Relaxed structures from a DFT study of C on P's site next to P on In's site in InP (F-43m)

They can include metastable forms, forms that only their symmetry keeps from distorting, and reference structures, such as a clean host or a free molecule. Many lattices were held, and may come from another functional. Learned potentials proposed many of the starting structures, and made any amorphous part.

A supercell with the defect (1 C, 107 In and 108 P atoms, charge +1), relaxed in r2SCAN:
216
Lattice="0 0 17.7201 0 17.7203 0 -17.7203 0 0" pbc="T T T"
In -8.842 2.945 0.006
In -2.939 2.898 0.014
In -11.821 5.898 0.008
In -5.898 5.888 0.006
In -0.009 5.899 0.004
In -14.778 8.873 0.007
In -8.852 8.868 0.008
In -11.826 11.824 0.007
In -0.053 11.872 0.025
In -14.826 14.82 0.025
In -8.852 14.775 0.004
In -5.852 17.706 0.014
In -2.695 14.863 0.259
In -0.096 17.462 0.259
P -4.295 1.341 1.524
P -16.304 1.443 1.46
P -10.337 1.474 1.479
P -13.313 4.407 1.473
P -7.342 4.388 1.495
P -1.479 4.419 1.474
P -16.246 7.379 1.473
P -10.348 7.395 1.486
P -4.427 7.384 1.479
P -1.477 10.335 1.476
P -13.364 10.41 1.49
P -7.36 10.359 1.472
P -10.333 13.292 1.473
P -4.396 13.351 1.46
P -13.289 16.244 1.476
P -7.373 16.246 1.474
P -16.499 13.545 1.635
C -1.231 15.998 1.723
P -0.204 14.971 2.75
In -5.829 2.875 2.942
In -14.77 5.901 2.948
In -8.846 5.892 2.947
In -2.949 5.899 2.945
In -0.011 8.841 2.943
In -11.848 8.895 2.945
In -8.855 11.817 2.948
In -2.929 11.872 2.9
In -11.795 14.778 2.943
In -2.696 17.462 2.858
In -14.825 17.695 2.9
In -8.852 17.716 2.945
In -11.843 2.925 2.951
In -17.718 2.958 2.956
In -5.879 8.89 2.951
In -14.856 11.902 2.981
In -5.912 14.764 2.956
P -1.318 13.545 4.175
P -16.498 16.085 4.175
P -13.344 1.425 4.416
P -1.493 1.443 4.369
P -7.375 1.472 4.419
P -16.244 4.429 4.429
P -10.351 4.415 4.417
P -4.426 4.422 4.419
P -13.298 7.389 4.422
P -7.368 7.397 4.417
P -1.48 7.379 4.428
P -16.262 10.34 4.411
P -10.343 10.345 4.422
P -4.379 10.39 4.416
P -13.294 13.309 4.411
P -7.383 13.29 4.43
P -10.333 16.247 4.428
P -4.397 16.259 4.37
In -17.693 11.902 5.818
In -14.855 14.74 5.818
In -2.928 14.819 5.849
In -0.053 17.695 5.848
In -5.881 0.005 5.876
In -14.774 2.944 5.899
In -8.859 2.949 5.896
In -2.959 2.927 5.876
In -11.816 5.905 5.898
In -5.902 5.905 5.896
In -0.005 5.902 5.903
In -14.77 8.864 5.904
In -8.859 8.862 5.897
In -2.946 8.872 5.896
In -11.818 11.816 5.904
In -5.897 11.82 5.899
In -8.855 14.772 5.903
In -11.826 17.713 5.896
P -16.257 1.425 7.329
P -1.463 10.41 7.31
P -4.379 13.303 7.33
P -13.363 16.23 7.31
P -10.342 1.465 7.374
P -4.428 1.474 7.377
P -13.297 4.423 7.376
P -7.381 4.428 7.378
P -1.481 4.407 7.361
P -16.252 7.389 7.375
P -10.337 7.384 7.377
P -4.419 7.389 7.374
P -13.295 10.341 7.379
P -7.376 10.344 7.376
P -16.262 13.309 7.38
P -10.343 13.298 7.376
P -7.361 16.247 7.361
P -1.477 16.244 7.385
In -0.003 2.925 8.83
In -0.008 8.894 8.826
In -2.946 11.824 8.848
In -11.848 14.775 8.826
In -5.878 14.77 8.83
In -14.778 17.713 8.847
In -2.961 0.008 8.867
In -11.815 2.947 8.858
In -5.905 2.951 8.862
In -14.776 5.905 8.857
In -8.859 5.905 8.859
In -2.945 5.898 8.852
In -11.813 8.86 8.86
In -5.9 8.862 8.858
In -14.77 11.816 8.856
In -8.858 11.822 8.858
In -0.011 14.778 8.879
In -8.852 17.712 8.852
P -13.3 1.465 10.331
P -7.377 1.466 10.342
P -1.474 1.474 10.336
P -16.257 4.415 10.322
P -10.337 4.425 10.336
P -4.419 4.424 10.342
P -13.296 7.384 10.336
P -7.379 7.384 10.336
P -1.467 7.395 10.325
P -16.252 10.345 10.331
P -10.337 10.343 10.336
P -4.419 10.346 10.331
P -13.298 13.298 10.331
P -7.368 13.303 10.323
P -1.48 13.292 10.341
P -16.245 16.247 10.341
P -10.348 16.234 10.325
P -4.427 16.241 10.336
In -14.778 2.949 11.815
In -8.857 2.948 11.817
In -2.948 2.945 11.832
In -11.815 5.905 11.814
In -5.901 5.903 11.817
In -0.006 5.892 11.828
In -14.776 8.863 11.815
In -8.859 8.861 11.814
In -2.945 8.868 11.822
In -11.816 11.822 11.815
In -5.902 11.824 11.815
In -0.005 11.817 11.818
In -14.77 14.772 11.818
In -8.846 14.773 11.828
In -2.949 14.775 11.821
In -11.821 17.712 11.822
In -5.898 17.714 11.832
In -0.009 17.716 11.821
P -16.255 1.473 13.298
P -10.332 1.466 13.296
P -4.409 1.456 13.318
P -13.295 4.428 13.292
P -7.376 4.423 13.297
P -1.458 4.389 13.331
P -16.257 7.398 13.305
P -10.337 7.384 13.295
P -4.419 7.378 13.296
P -13.297 10.344 13.297
P -7.382 10.342 13.292
P -1.481 10.359 13.313
P -16.244 13.291 13.291
P -10.351 13.303 13.305
P -4.426 13.301 13.298
P -13.313 16.248 13.313
P -7.342 16.225 13.332
P -1.479 16.246 13.301
In -14.798 0.005 14.793
In -5.897 2.944 14.776
In -0.011 2.875 14.845
In -11.811 2.951 14.769
In -14.777 5.905 14.771
In -8.857 5.903 14.772
In -2.948 5.888 14.775
In -11.815 8.862 14.773
In -5.905 8.858 14.769
In -0.002 8.89 14.795
In -14.774 11.82 14.776
In -8.859 11.824 14.771
In -2.958 11.844 14.793
In -17.718 14.764 14.762
In -11.843 14.769 14.795
In -5.828 14.778 14.845
In -8.842 17.714 14.775
In -2.94 17.706 14.821
P -13.296 1.474 16.245
P -16.255 4.422 16.247
P -1.474 7.384 16.246
P -4.428 10.343 16.245
P -7.375 13.301 16.248
P -10.337 16.241 16.246
P -7.355 1.456 16.264
P -10.332 4.424 16.254
P -4.409 4.402 16.264
P -13.3 7.389 16.254
P -7.377 7.378 16.254
P -10.343 10.346 16.254
P -16.257 10.391 16.295
P -13.344 13.304 16.295
P -1.493 13.351 16.277
P -16.305 16.26 16.277
P -1.429 1.341 16.378
P -4.295 16.196 16.379
In -11.806 0.008 17.712
In -14.798 2.927 17.715
In -2.961 8.853 17.712
In -5.881 11.844 17.715
